Calculated properties

## dissociation of SiCl₂I* into SiClI* and Cl* on the Si-terminated HfSi(210) surface (lattice parameters b < c < a)
RPBE//rev-vdW-DF2 results
ETS − EIS, with the adsorbed reactant as initial state: 0.09 eV

## reaction Rh(C2H4)2(Cp)* → Rh(C2H4)2* + (Cp)* on Al/Rh-terminated RhAl(110)
r²SCAN+rVV10//rev-vdW-DF2 results
remark: the same calculation in rev-vdW-DF2 missed its lab check; the saddle is mainly another motion than the bond's breaking
ETS − EIS, with the adsorbed reactant as initial state: 1.08 eV
TS energy vs. gas-phase reactant: 0.13 eV

## Ir(c-CCHCHCHCH)* → Ir* + c-CCHCHCHCH* on Ir(211)
rev-vdW-DF2 results
remark: this method missed its lab check
ETS − EIS, with the adsorbed reactant as initial state: 1.39 eV

## the reaction RuOF4* → RuOF3* + F* on Ru(0001)
optB88-vdW//rev-vdW-DF2 results
remark: the same calculation in rev-vdW-DF2 missed its lab check
ETS − EIS, with the adsorbed reactant as initial state: 0.24 eV
TS energy vs. gas-phase reactant: -4.45 eV

## the reaction Zn(C2H5)(dmap)* → Zn(dmap)* + C2H5* on Cu(111), dmap: 1-dimethylamino-2-propoxide
optB88-vdW//rev-vdW-DF2 results
remark: the same calculation in rev-vdW-DF2 missed its lab check
ETS − EIS, with the adsorbed reactant as initial state: 0.43 eV
TS energy vs. gas-phase reactant: -1.26 eV

## *CH₃N(CH₂)CH₃ → *CH₃N(CH₂)CH₂ + *H over Mo(110)
RPBE//rev-vdW-DF2 results
ETS − EIS, with the adsorbed reactant as initial state: 0.73 eV

## CH₃NCH* → CH₃NC* + H* on Ru/Si-terminated RuSi(110) with the CsCl structure
rev-vdW-DF2 results
remark: this method missed its lab check
ETS − EIS, with the adsorbed reactant as initial state: 0.98 eV

## I atom transfer from adsorbed MoOI₃ to the Si-terminated (112) surface of tetragonal MoSi₂, leaving MoOI₂*
r²SCAN+rVV10//rev-vdW-DF2 results
remark: the same calculation in rev-vdW-DF2 missed its lab check; the saddle has no imaginary mode on a rigid slab; the barrier may be too low, as DFT didn't follow the whole path
ETS − EIS, with the adsorbed reactant as initial state: 0.44 eV

## surface decomposition of AlBrCl₃* to AlCl₃* + Br* on the Al termination of Al₃Ta(110)
RPBE//rev-vdW-DF2 results
ETS − EIS, with the adsorbed reactant as initial state: 0.01 eV

## the reaction CHNH2* → CHNH* + H* on Si-terminated TiSi(210) (axes b < c < a)
r²SCAN+rVV10//rev-vdW-DF2 results
remark: the same calculation in rev-vdW-DF2 missed its lab check
ETS − EIS, with the adsorbed reactant as initial state: 1.36 eV

## CoSi(100), Co/Si-terminated: cyclo[CH(SiCl₃)CHCHCHCH]* → cyclo[CH(SiCl₂)CHCHCHCH]* + Cl*
optB88-vdW//rev-vdW-DF2 results
remark: the same calculation in rev-vdW-DF2 missed its lab check; DFT didn't follow the whole path
ETS − EIS, with the adsorbed reactant as initial state: 0.76 eV
TS energy vs. gas-phase reactant: -0.82 eV

## the reaction NH* → H* + N* on Rh(111)
rev-vdW-DF2 results
remark: this method missed its lab check
ETS − EIS, with the adsorbed reactant as initial state: 1.17 eV

## the reaction Ta(N(CH3)2)2(NH3)* → Ta(N(CH3)2)(NH3)* + N(CH3)2* on N-terminated ε-TaN(10-11)
RPBE//rev-vdW-DF2 results
remark: close to its periodic image, so may depend on the cell's size
ETS − EIS, with the adsorbed reactant as initial state: 0.59 eV

## surface decomposition of AlHF* to AlH* + F* on the Al termination of Al₃Ti(110)
RPBE//rev-vdW-DF2 results
ETS − EIS, with the adsorbed reactant as initial state: 0.53 eV

## SiF₃CH₃(ads) → SiF₂CH₃(ads) + F(ads) on Si-terminated PtSi(011) (axes b < a < c)
RPBE//rev-vdW-DF2 results
remark: the reactant is unbound in this method, so this means little
ETS − EIS, with the adsorbed reactant as initial state: 1.17 eV

## the reaction Al(N(CH3)2)2(acac)* → Al(N(CH3)2)2* + acac* on Al/Sc-terminated Al3Sc(111), acac: acetylacetonate
r²SCAN+rVV10//rev-vdW-DF2 results
remark: the same calculation in rev-vdW-DF2 missed its lab check; DFT didn't follow the whole path
ETS − EIS, with the adsorbed reactant as initial state: 0.96 eV
TS energy vs. gas-phase reactant: -1.21 eV